Calculated properties

Compound & Symmetry & Functional & Electronic specific heat coefficient γ calculated with r2SCAN [mJ/(mol K²)] \\
\hline
tetragonal CuSiP$_{2}$ & I$\bar{4}$2d & r2SCAN with the coupling to phonons & 10.31 \\
orthorhombic Hf$_{3}$Mo$_{2}$ReGe$_{3}$ & Amm2 & r2SCAN with the coupling to phonons & 42.32 \\
YMgSn & I4/mmm & r2SCAN with the coupling to phonons & 3.05 \\
Li7Tl & Fm-3m & r2SCAN with the coupling to phonons & 11.16 \\
tetragonal Th$_{2}$In & I4/mcm & r2SCAN with the coupling to phonons & 7.35 \\
hexagonal ScMoC$_{2}$ & P6$_{3}$/mmc & r2SCAN with the coupling to phonons & 26.97 \\
trigonal Zr$_{3}$NbGa$_{2}$ & P$\bar{3}$m1 & r2SCAN with the coupling to phonons & 17.04 \\
tetragonal NaSrPt$_{2}$H$_{6}$ & P4/mmm & r2SCAN with the coupling to phonons & 4.76 \\
SrCaRh4 & F-43m & r2SCAN with the coupling to phonons & 58.02 \\
Th2ReTc2Al & Cmcm & r2SCAN with the coupling to phonons & 22.39 \\
hexagonal antiperovskite NaBa$_{3}$N & - & r2SCAN with the coupling to phonons & 9.84 \\
MgTa3C4 & Pm-3m & r2SCAN with the coupling to phonons & 7.29 \\
cubic NaPt$_{3}$O$_{4}$ & Pm$\bar{3}$n & r2SCAN with the coupling to phonons & 2.53 \\
hexagonal YScS$_{2}$ & P6$_{3}$/mmc & r2SCAN with the coupling to phonons & 6.78 \\
CdSn3P8 & R-3 & r2SCAN with the coupling to phonons & 12.08 \\
LiAlB4 & P6/mmm & r2SCAN with the coupling to phonons & 4.67 \\
cubic ThPo & Pm$\bar{3}$m & r2SCAN with the coupling to phonons & 2.33 \\
trigonal Ti$_{5}$AlC$_{3}$H & P3m1 & r2SCAN with the coupling to phonons & 15.84 \\
tetragonal YRu$_{2}$Si$_{2}$ & I4/mmm & r2SCAN with the coupling to phonons & 6.23 \\
ThAu2Pb & Fm-3m & r2SCAN with the coupling to phonons & 4.35 \\
rhombohedral SnP$_{3}$ (tin triphosphide) & R$\bar{3}$m & r2SCAN with the coupling to phonons & 2.70 \\
cubic Nb$_{12}$AlGe$_{2}$Sb & Fm$\bar{3}$ & r2SCAN with the coupling to phonons & 140.99 \\
rhombohedral ErTa$_{4}$C$_{5}$ & R$\bar{3}$m & r2SCAN with the coupling to phonons & 11.58 \\
hexagonal ThIrSi & P6$_{3}$/mmc & r2SCAN with the coupling to phonons & 21.67 \\
tetragonal LiY$_{2}$MgRh$_{8}$ & P$\bar{4}$m2 & r2SCAN with the coupling to phonons & 46.64 \\
tetragonal LiAl$_{3}$ & I4/mmm & r2SCAN with the coupling to phonons & 4.77 \\
Hf3Tc3GaGe2 & P-62m & r2SCAN with the coupling to phonons & 13.74 \\
tetragonal RuZn & P4/nmm & r2SCAN with the coupling to phonons & 2.54 \\
Y2RuH6 & Fm-3m & r2SCAN with the coupling to phonons & 11.28 \\
D019 trititanium aluminide & - & r2SCAN with the coupling to phonons & 5.58 \\
hexagonal PdH (palladium monohydride) & P6$_{3}$mc & r2SCAN with the coupling to phonons & 1.70 \\
tetragonal Ti$_{4}$Tc & I4/m & r2SCAN with the coupling to phonons & 28.05 \\